{"compound": "LaAuSb2", "space_group": "P4/nmm", "system": "(100) surface, 8.8 Å film", "method": "PBEsol", "remark": "doubtful", "electronic density of states near the Fermi level (within about 0.2 eV) [states/eV per atom]": 0.397}
{"compound": "rhombohedral AlCu", "space_group": "R3̄m", "system": "(112̄0)-oriented surface, slab thickness = 8.2 Å", "method": "WC", "remark": "doubtful", "electronic density of states near the Fermi level (within about 0.2 eV) [states/eV per atom]": 0.485}